| Formula | System | Theory | Remark | V-projected weight of the conduction-band edge [%] | CBM exchange splitting ΔE<sub>ex</sub> (minority − majority) [eV] |
|---|---|---|---|---|---|
| V-doped β-Ga<sub>2</sub>O<sub>3</sub> (C2/m, 1.67% of Ga sites substituted, 6.3×10²⁰ cm⁻³) | periodic array of neutral dopants, site beside 6 O, at the undoped r2SCAN lattice, no spin-orbit coupling | LAK on r2SCAN geometries | not checked against measurements | 0.6 | 0.006 |
| β-Ga<sub>2</sub>O<sub>3</sub> (space group C2/m) doped with 1.6×10²¹ cm⁻³ V (4.17% substitution on the Ga sublattice) | periodic array of neutral dopants, site beside 6 O, at the undoped r2SCAN lattice, site symmetry m, no spin-orbit coupling | r2SCAN | not checked against measurements | 1.1 | 0.014 |